{"formula": "GdCmS3", "sg": "Pnma", "xc": "r²SCAN", "largest spin moment within a sphere [μB]": 6.97, "best other order less best altermagnet [meV per magnetic atom]": -1.6}
{"formula": "Nb4FeBi2", "sg": "I4/mcm, #140", "xc": "r²SCAN", "largest spin moment within a sphere [μB]": 2.45}
{"formula": "Zr4VSe8", "sg": "C2/m, #12", "xc": "r²SCAN", "largest spin moment within a sphere [μB]": 2.24}
{"formula": "CsPaCl5", "sg": "C2/c, #15", "xc": "r2SCAN+rVV10", "largest spin moment within a sphere [μB]": 0.91, "mean spin splitting in the top 1 eV of filled states [eV]": 0.002, "mean spin splitting in the bottom 1 eV of empty states [eV]": 0.005, "best other order less best altermagnet [meV per magnetic atom]": 0.0}
{"formula": "La3Y12Sc", "sg": "P4/mmm, #123", "xc": "r²SCAN", "largest spin moment within a sphere [μB]": 0.86}
{"formula": "Y5Ir4Zn", "sg": "P4/mmm", "xc": "r²SCAN", "largest spin moment within a sphere [μB]": 0.23}
{"formula": "CuMn2(PO4)3", "sg": "P-1", "xc": "r2SCAN+U", "largest spin moment within a sphere [μB]": 3.29}
{"formula": "ordered Ti3Ga0.75Al0.25", "sg": "P4/mmm, #123", "xc": "r²SCAN", "largest spin moment within a sphere [μB]": 0.49, "best other order less best altermagnet [meV per magnetic atom]": -6.4}
{"formula": "Ti4CoIr3", "sg": "I4/mmm, #139", "xc": "r²SCAN", "largest spin moment within a sphere [μB]": 1.74}
{"formula": "WP4O12", "sg": "C2/c, #15", "xc": "r2SCAN+U", "largest spin moment within a sphere [μB]": 0.92}
{"formula": "LuCr2Si2", "sg": "I4/mmm, #139", "xc": "r²SCAN", "largest spin moment within a sphere [μB]": 2.74}
{"formula": "Mg5FeRh6", "sg": "Immm, #71", "xc": "r²SCAN", "largest spin moment within a sphere [μB]": 3.45}